Relaxed structures from a DFT study of an adlayer of CH3 on Al/Cu-terminated θ-CuAl2(101)

They can include metastable forms and reference structures, such as a clean host or a free molecule. Learned potentials proposed many of the starting structures, and made any amorphous part.

A slab (Al48C18Cu24H54), relaxed in rev-vdW-DF2 with the first 30 atoms held:
144
Lattice="12.0884 0 0 -3.0221 11.6434 0 0 0 22.5" pbc="T T F"
Al 3.979 2.763 6
Al 10.023 2.763 6
Al 0.957 6.644 6
Al 7.001 6.644 6
Al -2.065 10.525 6
Al 3.979 10.525 6
Cu 0 1.254 6.348
Cu 6.044 1.254 6.348
Cu 3.022 5.135 6.348
Cu 9.066 5.135 6.348
Cu 0 9.016 6.348
Cu 6.044 9.016 6.348
Al 0.957 3.626 6.696
Al 7.001 3.626 6.696
Al 3.979 7.507 6.696
Al 10.023 7.507 6.696
Al 0.957 11.388 6.696
Al 7.001 11.388 6.696
Al 2.065 1.235 7.896
Al 8.11 1.235 7.896
Al -0.957 5.116 7.896
Al 5.088 5.116 7.896
Al 2.065 8.997 7.896
Al 8.11 8.997 7.896
Cu 3.022 3.607 8.244
Cu 9.066 3.607 8.244
Cu 0 7.488 8.244
Cu 6.044 7.488 8.244
Cu 3.022 11.369 8.244
Cu 9.066 11.369 8.244
Al 8.064 6.027 8.401
Al 11.095 2.085 8.528
Al 2.075 5.983 8.548
Al -1.083 9.787 8.476
Al 5.147 9.879 8.603
Al 5.076 2.09 8.653
Al 0.822 11.279 9.553
Al 7.018 3.691 9.694
Al 7.124 11.397 9.727
Al 0.986 3.553 9.767
Al 4.059 7.352 9.785
Al -1.913 7.543 9.912
Cu 0.002 5.848 10.096
Cu 3.179 9.593 10.112
Cu 8.992 1.934 10.155
Cu 2.985 2.046 10.217
Cu 9.101 9.85 10.223
Al 7.467 7.973 10.384
Al 10.453 4.039 10.489
Al 3.866 4.431 10.469
Cu 5.994 5.938 10.545
Al 1.049 8.056 10.513
Cu 8.676 5.731 10.697
Al 6.163 0.297 10.786
Al 0.894 0.753 11.022
Cu 5.442 2.576 11.359
Al -0.879 9.939 11.37
Al 5.258 10.366 11.375
Cu 1.451 10.178 11.749
Cu 8.398 3.606 11.887
Al 1.72 5.702 11.854
Al 10.602 1.713 12.017
Cu 2.934 8.039 12.103
Al 3.73 0.821 12.232
Cu 7.867 1.179 12.179
Al 4.415 6.134 12.567
Al 7.229 5.591 12.653
H 7.393 10.351 12.774
H 6.687 8.733 12.906
C 6.443 9.807 12.901
H 1.108 3.668 13.249
H -0.259 4.804 13.232
H -1.168 7.066 13.21
C 0.835 4.733 13.35
Al 1.082 8.788 13.64
Al 6.914 2.736 13.675
C 4.156 7.892 13.828
H 4.197 3.87 13.877
H 4.118 8.99 13.857
H 6.024 10.059 13.887
H -2.513 10.176 13.858
H 4.026 11.265 13.88
C 10.568 1.72 14.001
H 8.448 7.374 13.97
H 5.224 7.673 14.017
H 4.848 0.278 14.118
Al 1.711 0.9 14.116
C 7.398 0.611 14.21
C 4.175 4.934 14.155
C -0.898 7.451 14.203
C 7.862 6.514 14.339
H -1.025 8.543 14.285
H 10.484 0.708 14.425
C 3.916 0.813 14.357
H 11.493 2.17 14.383
H 9.739 2.328 14.39
H 1.094 5.037 14.376
H 0.066 7.042 14.549
H 3.192 5.154 14.599
H 8.389 0.518 14.681
H 8.479 5.683 14.735
H 3.596 7.496 14.684
C -2.172 10.847 14.663
H 4.157 1.794 14.788
H 4.927 5.116 14.935
H 6.685 0.901 15.003
H 7.132 6.84 15.092
H 3.5 0.174 15.161
H -1.502 10.283 15.333
H 9.032 11.109 15.266
H 2.344 3.132 15.365
H 10.494 4.239 15.419
C 1.639 2.305 15.517
C 6.77 3.33 15.565
C 1.451 9.086 15.569
H 0.655 2.732 15.745
H 6.746 4.417 15.713
Al 9.992 6.782 15.72
H 2.314 9.754 15.713
H 6.257 9.257 16.047
H 5.889 2.908 16.075
H 7.663 2.942 16.087
H 1.685 8.139 16.087
H 0.589 9.531 16.095
C 10.394 4.936 16.265
H 1.967 1.756 16.422
H 4.606 8.841 16.581
H 8.802 8.938 16.566
H -0.732 4.909 16.807
C 5.515 9.399 16.849
H 9.645 1.842 17.044
H 9.633 4.531 16.951
C 9.356 8.104 17.02
H 5.641 0.008 17.134
H 10.709 0.421 17.08
Al 5.2 11.298 17.271
C 9.777 0.842 17.486
H -1.886 8.543 17.578
H 5.942 8.915 17.747
H 8.697 7.628 17.764
C 6.437 0.248 17.857
H 6.389 1.328 18.065
H 9.944 1.006 18.567
H 3.142 11.367 18.79
